| formula | space group | system | theory | remark | result |
|---|---|---|---|---|---|
| YSi3 | I4/mmm | T/K = 600 | r²SCAN | - | cubic forces at classical thermal displacements percent of harmonic 29; four phonon percent of heat carrying phonons scattering 12; tunnelling percent of conductivity 19 |
| AgFe(CO3)2 | R-3 | T/K = 300 | r2SCAN+U | - | frequency below which heat is carried (50%) 57 cm-1; frequency below which heat is carried (90%) 192 cm-1 |
| Ga3VO7 | R3m | - | r²SCAN | - | strongest infrared line 957 cm-1; strongest infrared line's intensity 2740 km/mol; total infrared intensity 9323 km/mol; highest polar longitudinal frequency 1042 cm-1 |
| FeCo3 | Fm-3m | at 600 K | r²SCAN | - | median free path (heat carriers) 11 nm; median speed (heat carriers) 2.6 km/s; median lifetime (heat carriers) 4.0 ps |
| W2Co21B6 | Fm-3m | - | r²SCAN | - | rms displacement along one axis at 0 K (W) 0.028 Å; rms displacement along one axis at 0 K (Co) 0.037 Å; rms displacement along one axis at 0 K (B) 0.056 Å |
| Sr4PBr5 | C2/m | - | r2SCAN+rVV10 | - | vibrational free energy (50 K) 20 meV/atom; vibrational free energy (100 K) 12 meV/atom; vibrational free energy (200 K) -16 meV/atom; vibrational free energy (298 K) -56 meV/atom; vibrational free energy (600 K) -224 meV/atom; vibrational free energy (1000 K) -506 meV/atom |
| BaTaSe3 | P63/mmc | - | r2SCAN + spin-orbit coupling | The undoped crystal's own electrons and holes change the coefficient by 10 μV/K or more up to 10²¹ per cm³ at 300 K, up to 10²¹ at 600 K and up to 10²¹ at 900 K, and the second set's often at heavier doping and lower temperature too. Those values, of which some even have their sign reversed, hang on the overlap, and on giving electrons and holes the same relaxation time. r2SCAN can close a real gap | undoped Seebeck coefficient (300 K) 3 μV/K; undoped Seebeck coefficient (600 K) 4 μV/K; undoped Seebeck coefficient (900 K) 3 μV/K |
| kappa-alumina | - | - | r²SCAN | - | largest Pockels coefficient 0.33 pm/V; largest n3r 1.71 pm/V; largest n3r over the permittivity along the field 0.15 pm/V |
| BiInTa2O8 | P-1 | - | r²SCAN | - | energy of formation -2.5 eV per atom |
| V3GeC | Cmcm | - | r²SCAN | - | thermal pressure at 300 K (a) 3.9 MPa/K; thermal pressure at 300 K (b) 5.7 MPa/K; thermal pressure at 300 K (c) 5.3 MPa/K |
| YCuGe | P63/mmc | - | r²SCAN | - | electron phonon coupling lambda 0.34; three lowest branches share of lambda 39 %; superconducting temperature 0.00 K; superconducting temperature anisotropic 0.11 K; Sommerfeld coefficient with phonon enhancement 3.5 mJ/(K² mol of formula units); states of both spins at Fermi level 0.37 per eV per atom |
| Mg2Ga2Se5 | P-3m1 | T/K = 300 | r2SCAN+rVV10 | - | lattice thermal conductivity within one 100 nm grain (a) 5.1 W/(m K); lattice thermal conductivity within one 100 nm grain (b) 5.1 W/(m K); lattice thermal conductivity within one 100 nm grain (c) 0.53 W/(m K) |
| Sr5V3O13 | P63/m | - | r2SCAN and HSE06 | - | static permittivity 10 |
| AuGaSe2 | Cc | T/K = 300 | r2SCAN+rVV10 | - | median free path (heat carriers) 30 nm; median speed (heat carriers) 1.4 km/s; median lifetime (heat carriers) 22 ps |
| hexagonal delafossite copper scandium oxide | - | - | r²SCAN | - | mean linear thermal expansion (1000 K) 5.8 ppm/K; mean linear thermal expansion (1300 K) 5.9 ppm/K |
| MgSiAsP | Cc | - | HSE06 + spin-orbit coupling | - | undoped Seebeck coefficient (best conducting, 900 K) -362 μV/K; undoped Seebeck coefficient (second, 900 K) -451 μV/K; undoped Seebeck coefficient (third, 900 K) -437 μV/K |